{"formula": "CuInMgTe₃ (0 1 0) surface", "sg": "Cm", "xc": "band alignment (HSE06, as a correction to r2SCAN+rVV10)", "min(CBO, VBO) vs. Si (HSE06) [eV]": -0.16, "HSE06 hole injection barrier from silicon at the most stable surface [eV]": -0.16, "ΔE_c relative to Si (HSE06, lowest-energy surface) [eV]": 0.44}
{"formula": "ZrNiAl", "sg": "P-62m", "case": "(0001) surface", "xc": "RPA, on RPBE's structures", "RPA adsorption energy of CO [eV]": -2.98}
{"formula": "Pd3Pt2Sb", "sg": "Cmmm", "case": "(131) surface", "xc": "r2SCAN", "oxygen adsorption energy calculated with the r²SCAN functional [eV]": 1.39, "adsorption energy of OOH calculated with the r²SCAN functional [eV]": 3.74, "difference in adsorption energy (O minus OOH) at the r2SCAN level [eV]": -2.35}
{"formula": "CaCu₄P₂", "sg": "P4₂/mnm", "xc": "r2SCAN", "bulk modulus B [GPa]": 115}
{"formula": "Ta2CoB2", "sg": "P4/mbm", "xc": "r2SCAN", "modulus of rigidity [GPa]": 184, "Young modulus [GPa]": 452}
{"formula": "Bi₂Ga₂Y₅", "sg": "Cmce", "xc": "r2SCAN", "V/N [Å^3/atom]": 27.6}
{"formula": "AgAlMg₂S₄", "sg": "Pmn2₁", "xc": "r2SCAN", "self-trapping energy E_ST of a hole [eV]": 0.14, "separation between the STH level and the top of the valence band [eV]": 0.50}
{"formula": "CrFeO₆Te", "sg": "P4̄2₁m", "xc": "r2SCAN+U", "enthalpy of formation [eV atom⁻¹]": -1.71}
{"formula": "HfTeSe", "sg": "P3m1", "case": "(0001) surface", "xc": "r2SCAN+rVV10", "E_surf [J m⁻²]": 0.16}
{"formula": "Ca2PtN2", "sg": "I4/mmm", "case": "(110) surface", "xc": "r2SCAN", "E_surf [J m⁻²]": 0.70}
{"formula": "Y5SnTe5", "sg": "C2/m", "case": "interstitial N", "xc": "r2SCAN+rVV10", "binding energy (BE) of one additional N atom [eV]": 0.54, "relaxation volume Ω_rel of an interstitial nitrogen atom [Å3]": 18.6, "change in total magnetization of the cell upon insertion of one N atom [μB]": 0.00}
{"formula": "La2SnTe", "sg": "R-3m", "xc": "r2SCAN+rVV10", "ρ [g cm⁻³]": 6.21, "energy relative to the most stable decomposition products [meV/atom]": 21, "E_coh [eV atom⁻¹]": 5.03, "density of states at the Fermi energy [per eV per atom]": 0.17}
{"formula": "Y2CuTe", "sg": "Cmcm", "xc": "HSE06", "V/N [Å^3/atom]": 25.6}
{"formula": "rock-salt LaSb", "sg": "Fm-3m", "xc": "LDA", "bulk modulus B [GPa]": 61, "observed": "bulk modulus = 71.5 GPa"}
{"formula": "Zr26AuP27", "sg": "Fm-3m", "xc": "r2SCAN", "bulk modulus B [GPa]": 139}
{"formula": "N₃OZr₄", "sg": "Cmmm", "xc": "r2SCAN", "V/N [Å^3/atom]": 12.1}
{"formula": "V4GaAlN2", "sg": "P-6m2", "xc": "r2SCAN", "maximum local magnetic moment [μB]": 0.74, "μ_0M_s [T]": 0.00, "absolute value of the spin polarization at E_F [%]": 0.00, "magnetic energy difference ΔE = E_other − E_FM (lowest-energy other order) [meV per magnetic atom]": -14}
{"formula": "CdZnTe2", "sg": "I-42d", "xc": "HSE06+D3", "V/N [Å^3/atom]": 30.3}
{"formula": "strontium magnesium diphosphate (SrMgP₂O₇)", "sg": "P2₁/c", "xc": "an estimate of Ce³⁺'s light (r2SCAN+U ΔSCF and a learned potential's force constants)", "estimated Stokes shift for trivalent cerium [eV]": 0.43, "estimated spectral width of each of the two luminescence bands of trivalent cerium at 300 K [meV]": 257}
{"formula": "PuFeSi2", "sg": "Cmcm", "xc": "r2SCAN", "V/N [Å^3/atom]": 16.9}
{"formula": "CaCuPd (0 1 1) surface", "sg": "Imma", "xc": "r2SCAN", "work function Φ [eV]": 2.91}
{"formula": "Hf₂OsTc (3 3 1) surface", "sg": "Fm3̄m", "xc": "r2SCAN", "work function Φ [eV]": 4.03}
{"formula": "ZrSi2", "sg": "P6422", "xc": "r2SCAN", "modulus of rigidity [GPa]": 103, "Young modulus [GPa]": 247, "observed": "ZrSi2 (Cmcm): Young's modulus = 268 GPa (293 K)"}
{"formula": "CuIn₂PS₂", "sg": "Cm", "xc": "a calculation of effective masses (r2SCAN on HSE06's structure, without spin-orbit coupling)", "VB1–VB2 splitting at the VBM [eV]": 0.09}